formula  system  functional  remark  result
Si₀.₅Ge₀.₅(100)-(2×1):Cl surface with one Cl bonded to each dimer atom  one impact of a neutral 50 eV Ar atom, incident at 75° from the normal, on a line that passes 1.96 Å from Cl 2.0 Å above the top and 1.78 Å from Cl 1.9 Å above the top, slab at 0 K, depths below the host's highest atom, negative above it  r2SCAN molecular dynamics  one trajectory, not a mean  depth of the projectile (at 0.8 fs) -5.48 Å; depth of the projectile (at 5 fs) -5.31 Å; depth of the projectile (at 9.2 fs) -5.14 Å; depth of the projectile (at 13.4 fs) -4.97 Å; depth of the projectile (at 17.6 fs) -4.81 Å; depth of the projectile (at 21.7 fs) -4.64 Å
Si(100)-(2×1):H with one H per dimer Si atom  one impact of a neutral 25 eV Kr atom, incident along the normal, aimed at a point 0.1 Å from the highest Si atom, on a line that passes 0.58 Å from H 1.4 Å above the top and 0.10 Å from Si at the top, slab at 0 K, depths below the host's highest atom, negative above it  r2SCAN molecular dynamics  one trajectory, not a mean  depth of the projectile (at 48.9 fs) -1.16 Å; depth of the projectile (at 66.6 fs) -0.54 Å; depth of the projectile (at 148 fs) 1.27 Å; depth of the projectile (at 268.8 fs) 1.01 Å; depth of the projectile (at 322.9 fs) -0.21 Å; depth of the projectile (at 395.4 fs) -2.00 Å
monolayer of WS2  one impact of a neutral 5 eV H atom, incident along the normal, on a line that passes 0.49 Å from S at the top and 1.42 Å from W 1.6 Å below the top, slab at 0 K, depths below the host's highest atom, negative above it  r2SCAN molecular dynamics  one trajectory, not a mean  depth of the projectile (at 0.3 fs) -2.96 Å; depth of the projectile (at 2.3 fs) -2.33 Å; depth of the projectile (at 4.3 fs) -1.70 Å; depth of the projectile (at 6.4 fs) -1.07 Å; depth of the projectile (at 7.8 fs) -0.78 Å; depth of the projectile (at 9.2 fs) -0.82 Å
initially bare W(110) after adding 14.2 F per nm²  one impact of a neutral 15 eV Ar atom, incident along the normal, aimed at a point 0.1 Å from the highest atom, which is F, on a line that passes 0.08 Å from F 1.6 Å above the top and 1.37 Å from W at the top, slab at 0 K, depths below the host's highest atom, negative above it  r2SCAN molecular dynamics  one trajectory, not a mean  depth of the projectile (at 1.3 fs) -4.82 Å; depth of the projectile (at 8.9 fs) -4.17 Å; depth of the projectile (at 16.6 fs) -3.54 Å; depth of the projectile (at 24.6 fs) -2.99 Å; depth of the projectile (at 26.4 fs) -2.90 Å; depth of the projectile (at 57.4 fs) -2.87 Å
a-Si₃N₄ with F and NH after structural rearrangement  one impact of a neutral 25 eV He atom, incident along the normal, on a line that passes 1.77 Å from H 0.7 Å above the top and 1.30 Å from N at the top, slab at 0 K, depths below the host's highest atom, negative above it  r2SCAN molecular dynamics  one trajectory, not a mean; a learned potential made the glass  depth of the projectile (at 0.4 fs) -2.82 Å; depth of the projectile (at 2.2 fs) -2.17 Å; depth of the projectile (at 4.1 fs) -1.52 Å; depth of the projectile (at 6 fs) -0.87 Å; depth of the projectile (at 8.1 fs) -0.23 Å; depth of the projectile (at 10.3 fs) 0.39 Å
bare TiN(100)  one impact of a neutral 25 eV F atom, incident along the normal, on a line that passes 1.08 Å from N at the top and 1.12 Å from Ti 0.2 Å below the top, slab at 0 K, depths below the host's highest atom, negative above it  r2SCAN molecular dynamics  one trajectory, not a mean  depth of the projectile (at 0.5 fs) -2.71 Å; depth of the projectile (at 4.3 fs) -2.08 Å; depth of the projectile (at 8 fs) -1.45 Å; depth of the projectile (at 11.9 fs) -0.83 Å; depth of the projectile (at 14.8 fs) -0.49 Å; depth of the projectile (at 18.8 fs) -0.22 Å
(-111)-oriented hydroxylated monoclinic HfO₂ with 2.3 terminal OH per nm² and 2.3 bridging OH per nm²  one impact of a neutral 25 eV Ar atom, incident along the normal, aimed at a point 0.1 Å from the highest Hf atom, on a line that passes 1.78 Å from O 0.7 Å below the top and 0.10 Å from Hf 1.7 Å below the top, slab at 0 K, depths below the host's highest atom, negative above it  r2SCAN molecular dynamics  one trajectory, not a mean  depth of the projectile (at 39.7 fs) -0.16 Å; depth of the projectile (at 48.7 fs) -0.78 Å; depth of the projectile (at 57.7 fs) -1.42 Å
clean Ge(100)-p(2×2) with buckled dimers  one impact of a neutral 25 eV Ar atom, incident along the normal, on a line that passes 1.00 Å from Ge 1.6 Å below the top and 1.57 Å from Ge 3.0 Å below the top, slab at 0 K, depths below the host's highest atom, negative above it  r2SCAN molecular dynamics  one trajectory, not a mean  depth of the projectile (at 41.8 fs) 1.03 Å; depth of the projectile (at 82.2 fs) 1.72 Å; depth of the projectile (at 165.6 fs) 1.28 Å; depth of the projectile (at 228.6 fs) -0.26 Å; depth of the projectile (at 300.6 fs) -2.52 Å
reconstructed amorphous Al₂O₃ with F  one impact of a neutral 15 eV Ar atom, incident along the normal, aimed at a point 0.1 Å from the highest atom, which is F, on a line that passes 0.07 Å from F 1.3 Å above the top and 0.98 Å from Al at the top, slab at 0 K, depths below the host's highest atom, negative above it  r2SCAN molecular dynamics  one trajectory, not a mean; a learned potential made the glass  depth of the projectile (at 105.2 fs) -1.34 Å; depth of the projectile (at 147.1 fs) -0.90 Å; depth of the projectile (at 188.8 fs) -0.76 Å; depth of the projectile (at 229.9 fs) -0.95 Å; depth of the projectile (at 313.9 fs) -1.66 Å; depth of the projectile (at 355.9 fs) -2.04 Å
monolayer of WSe2  one impact of a neutral 25 eV Ar atom, incident along the normal, on a line that passes 1.12 Å from Se at the top and 1.16 Å from W 1.7 Å below the top, slab at 0 K, depths below the host's highest atom, negative above it  r2SCAN molecular dynamics  one trajectory, not a mean  depth of the projectile (at 1.2 fs) -3.67 Å; depth of the projectile (at 7.1 fs) -3.02 Å; depth of the projectile (at 13 fs) -2.37 Å; depth of the projectile (at 19.2 fs) -1.73 Å; depth of the projectile (at 26.4 fs) -1.10 Å; depth of the projectile (at 39.6 fs) -0.58 Å